First-principles data

Crystal	Space group	Case	Method	Remark	Surface energy [J/m²]	lab value
Cd₄FeOSe₄	I4̄, #82	(100)-oriented surface, film thickness 4.5 Å	CHGNet 0.3.0 (machine-learned potential)	-	0.25	-
GaAs	P4₂/mnm, #136	(100)-oriented surface, film thickness 6.9 Å	DFT (PBEsol)	-	0.45	GaAs (F-43m): surface energy = 0.76 J/m² ((110) face, fracture surface energy)
HfCu₄Zn₄	I4/mmm, #139	(100)-oriented surface, film thickness 8.4 Å	HSE06 hybrid DFT	doubtful: it includes the strain energy of another functional's geometry	1.42	-
CaPd₂Sn	P6₃/mmc, #194	(101̄0)-oriented surface, film thickness 3.9 Å	r²SCAN+D3(BJ)-ATM	-	1.40	-